monoclinic Br3 F3 Tc2 in P2/c, #13 by r2SCAN+rVV10 => mh* (10° from a*) 8.8 m₀, hole effective mass along the b axis 12 m₀, hole effective mass mh* at 10° from [001] 28 m₀